* Ru single atom + V_Se(top) in free-standing 1T-HfSe$_{2}$ monolayer: RPBE on r²SCAN+rVV10 geometries (remark: not checked against measurements; may not be converged; a trap on the path costs more to leave; assumes that the spin changes freely) energy barrier for penetration through the sheet from above, measured from the landing site 0.85 eV, permeation barrier through the sheet from the lower side, relative to the adsorption site where the atom lands 1.31 eV
* layered hexagonal phase of GaN with a scandium cation fraction of 16.7%, constrained to stay flat, clamped to the wurtzite phase's (0001) plane at -3% biaxial strain, one quasi-random Ga40Sc8N48 cell: r²SCAN+rVV10 average effective coordination number of Ga 3.2, mean interatomic distance from Ga to its bonded neighbors 1.847 Å, average effective coordination number of Sc 4.0, mean interatomic distance from Sc to its bonded neighbors 2.056 Å, average effective coordination number of N 3.1, mean interatomic distance from N to its bonded neighbors 1.869 Å
* non-crystalline In–Ga–Zn oxide with [In]:[Ga]:[Zn] = 3:1:2, In atom (with a share of the trapped electrons; neighbours O at 2.05, 2.10 and 2.23 Å; nearest metal In at 2.82 Å; 4.08 Å from the defect) at an O vacancy holding one H (charge -1; as H on metal; the missing O was bonded to 3 In and 1 Zn; nearest metals Zn at 1.7 Å, In at 2.1 Å, In at 2.4 Å, In at 2.5 Å and In at 3.5 Å): LAK on r²SCAN geometries (remark: such values missed their lab check, which had only other elements; a learned potential made the glass; it may ionize in a larger cell; metals trap two of the electrons, and in HSE06 such forms are almost never as stable as charge +1; the sign means little, as η is near 1) ¹¹⁵In NQCC (C_Q) -315 MHz, EFG asymmetry parameter η 0.84
* non-crystalline In–Ga–Zn oxide with [In]:[Ga]:[Zn] = 4:2:3, Ga atom (bonded to 4 O; 2.98 Å from the defect) at interstitial H (charge -1; as a hydroxyl; nearest metals Ga at 2.4 Å, Zn at 2.6 Å, Zn at 2.8 Å, In at 2.9 Å and Ga at 3.0 Å): LAK on r²SCAN geometries (remark: such values missed their lab check; a learned potential made the glass; metals trap two of the electrons, and in HSE06 such forms are almost never as stable as charge +1) ⁷¹Ga QCC (C_Q) -9.0 MHz
* the gas-phase ligand exchange WF6 + AlI3 → WF5I + AlFI2: PW6B95-D3(BJ)//ωB97X-D3(BJ) (ωB97X-V for some structures) (remark: not checked against measurements; the saddle lies below the separated products; part of the path wasn't followed, so the barrier may be higher) enthalpy of the singlet transition state relative to the separated reactants at 298 K 18.9 kJ/mol
* OH-terminated amorphous TiO$_{2}$ (4.1 OH nm⁻²), reaction [C2H5O]* + Ru(tmm)(CO)3 → [C2H5O]Ru(tmm)(CO)2* + CO (Ru(tmm)(CO)3 = tricarbonyl(trimethylenemethane)ruthenium) at a full inhibitor layer of ethanol (bound by EtOH + OH* → C2H5O* + H2O; 4.1 per nm²), less one molecule per cell,, 1.46 nm² cell: HSE06-D3(BJ)//r²SCAN+rVV10 (remark: not checked against measurements; one patch of a glass that a learned potential made) final-state energy with products adsorbed, relative to reactants at infinite separation 0.29 eV, overall reaction energy, separated reactants to separated products 0.51 eV
* InGaZnO$_{4}$ (indium gallium zinc oxide) (P2/m), S$_\text{O}$, with its cations ordered, on the O site with 2 Ga + 2 Zn neighbours at a mean 2.03 Å, net spin 0 μB at charge +2 and 1 μB at charge +1, in a metastable form at charge +2: HSE06 hybrid DFT (remark: one charge is never the lowest (negative U); a lower electronic state was found; one vibration describes it poorly; from an extrapolated curve; such barriers missed their lab check, and real ones can be far lower) classical electron trapping barrier from configuration-coordinate potential energy curves, defect charge +2 before capture 0.18 eV, Marcus-theory energy barrier to electron capture, initial charge +2 0.02 eV, Marcus-theory energy barrier to hole capture, initial charge +1 0.22 eV
* α-cristobalite SiO$_{2}$(101) with 4.9 Q³ silanols/nm², adsorbed product of the step O-H* + HfI4 → O-HfI3* + HI, coverage 0.61 per nm²: r²SCAN on r²SCAN+rVV10 geometries (remark: the product may have lower forms) vacuum-level shift upon adsorption (vs. the adsorbate-free surface) 0.36 eV